We ran OFR2 on CaNbIr₂Al (No. 119) and found that its DOS near EF (about ±0.4 eV) is 0.717 states/eV per atom.
When a (010) thin film of SrNiF₄ (thickness t ≈ 7 Å (ordered-cell indices), Cl substitution at the outermost F sites) is calculated with vdW-DF-cx, the valence band maximum below the vacuum level is 6.47 eV.
When the (010) surface of Tl5BiTe4 (C2/m) (9.0 Å film) is calculated with HSE06, the valence band maximum below the vacuum level is 4.56 eV.
We ran r2SCAN on a substitutional zinc impurity at the lithium site in LiNbO₂ (No. 194) (substitution level 1/8) and found that its cell parameter a is 2.904 Å, its lattice parameter c is 10.61 Å, its average nearest-neighbor distance at the 6-coordinate dopant site is 2.121 Å and its change in cell volume per atom is 1.653 %.
When a neutral Pt vacancy (site 3 of 4) in Pt9Sn2Bi (P4/mmm) (24-atom cell, from the pure elements) is calculated with r2SCAN, the energy of formation is 0.58 eV.
We ran HSE06 on Y₃CuO(100) (No. 63) (7.1 Å thick layer) and found that its computed bandgap energy is 0.00 eV.
We ran r2SCAN+rVV10 on Ge substituting for Al in B2 PdAl (Pm-3m) (1 in 16) and found that its DOS near EF (about ±0.4 eV) is 0.324 states/eV per atom.
When a (100) thin film of BaPt₄Si₄ (thickness: approx. 13 Å, indexing: ordered cell) is calculated with mBEEF, the computed bandgap energy is 0.00 eV.
When the (001) surface of Ta2Cr (I4/mmm) (19.3 Å film) is calculated with HSE06, the computed bandgap energy is 0.00 eV.
We ran PBEsol on the neutral cobalt vacancy (site 2 of 2) in CrFeCo₂ (No. 119) (32-atom supercell) (remark: doubtful) and found that its DOS near EF (about ±0.4 eV) is 1.222 states/eV per atom, its spin polarisation near the Fermi level is -27.20 %, its total spin magnetic moment of the cell is 17.13 Bohr magnetons and its maximum spin magnetic moment on a single atom is 1.982 Bohr magnetons.
When RuCo₂Ni(11-20) (No. 187) (6.4 Å thick layer) is calculated with HSE06 (remark: doubtful: the cells may be in different spin or electronic states, so their differences needn't come from the stated change), the DOS near EF (about ±0.2 eV) is 0.282 states/eV per atom and the spin polarisation near the Fermi level is -3.70 %.
When the neutral phosphorus vacancy in LaMnNP (No. 129) (32-atom supercell) is calculated with r2SCAN, the DOS near EF (about ±0.4 eV) is 0.264 states/eV per atom, the spin polarisation near the Fermi level is 8.32 %, the total spin magnetic moment of the cell is 17.44 Bohr magnetons and the maximum spin magnetic moment on a single atom is 2.564 Bohr magnetons.